When a surface Ga atom (bonded to 4 O, and to O of the adsorbate; 2.3 Å below the adsorbate-free surface's top heavy atom) beside the adsorbed product of the step O-SnMe(NMe2)2* + H2O → O-SnMe(NMe2)(OH)* + HNMe2 (earlier: SnMe(NMe2)3 binds at O-H and loses NMe2 as HNMe2) on amorphous InGaZnO4 with a surface OH density of 6.9 nm⁻² (surface coverage 0.86 nm⁻²) is calculated with r2SCAN ΔSCF on r2SCAN+rVV10 geometries (remark: its lab check passed, but had no case like this; one small patch, and a learned potential made the glass; the surface is metastable, as it has a lower form; the product may have lower forms), the ΔE_B(Ga 2p3/2) relative to the substrate line is 0.51 eV, the initial-state Ga 2p3/2 chemical shift referenced to the substrate signal is 0.35 eV and the final-state (screening) contribution to the Ga 2p3/2 binding energy shift from the substrate line is 0.16 eV.
When a Ga atom (bonded to 3 C, and to As of the surface) of intact adsorbed GaMe3 on clean GaAs(110) (surface coverage 0.74 nm⁻²) is calculated with r2SCAN ΔSCF on r2SCAN+rVV10 geometries (remark: not checked against measurements; at best metastable, as a reacted form is lower), the Ga 2p3/2 binding energy shift relative to Ga bonded to 3 C in gas-phase trimethylgallium is -2.14 eV, the ground-state (initial-state) contribution to the Ga 2p3/2 binding-energy shift relative to Ga bonded to 3 C in gaseous GaMe3 is 0.00 eV and the final-state effect on the Ga 2p3/2 core-level binding-energy shift relative to Ga bonded to 3 C in gas-phase Ga(CH3)3 is -2.14 eV.
When a surface Ga atom (bonded to 3 N, and to C of the adsorbate; 0.2 Å above the adsorbate-free surface's top heavy atom) beside reacted Pt(MeCp)Me3 (split into C8H13Pt (on Ga and N) and CH3 (on Ga)) on bare GaN(10-10) (coverage 1.01 per nm²) is calculated with PBEsol ΔSCF on r2SCAN+rVV10 geometries (remark: its lab check passed, but had no case like this; other products may be lower), the ΔE_B(Ga 2p3/2) relative to the substrate line is -0.06 eV.
We ran r2SCAN ΔSCF on r2SCAN+rVV10 geometries on a surface Ga atom (bonded to 3 O, and to Cl of the adsorbate; 0.3 Å below the adsorbate-free surface's top heavy atom; one of 5 alike) beside reacted TaCl5 (split into Cl4Ta (on Ga and O) and Cl (on Ga)) on bare β-Ga2O3(010) (coverage 0.73 per nm²) (remark: its lab check passed, but had no case like this; the surface is metastable, as it has a lower form; other products may be lower) and found that its ΔE_B(Ga 2p3/2) relative to the substrate line is 0.27 eV, its initial-state Ga 2p3/2 chemical shift referenced to the substrate signal is 0.43 eV and its final-state (screening) contribution to the Ga 2p3/2 binding energy shift from the substrate line is -0.16 eV.
We ran PBEsol ΔSCF on r2SCAN+rVV10 geometries on a Ga atom (bonded to 2 C, and to N of the surface) of intact adsorbed GaEt3 on clean β-Si3N4(0001) slab (surface coverage 0.67 nm⁻²) (remark: not checked against measurements; the surface is metastable, as it has a lower form; partly dissociated, with a bond stretched by over 18%; at best metastable, as a reacted form is lower) and found that its Ga 2p3/2 BE shift relative to Ga with 3 C neighbors in free GaEt3 molecules is 0.49 eV.